Calculated properties

Q: What does r²SCAN+rVV10 give for monoclinic Pb10S9Se in C2/m, #12 ([001] axis strained uniaxially by +3%)?
A: The computed direct gap E_g,dir is 0.633 eV.

Q: What does SCAN give for orthorhombic AuPSn2O6 in Pmm2, #25?
A: The computed direct gap E_g,dir is 0.665 eV.

Task: estimate the PBE0 result for cubic indium(I) iodide in Fm-3m, #225.
Answer: computed direct gap E_g,dir 2.380 eV

Q: What does RPBE give for 3C-SiC in F-43m (-1% biaxial strain in the (001) plane)?
A: The computed direct gap E_g,dir is 4.556 eV.
In the lab, unstrained SiC (3C, F-43m) shows a smallest direct gap of 6.0 eV (298 K).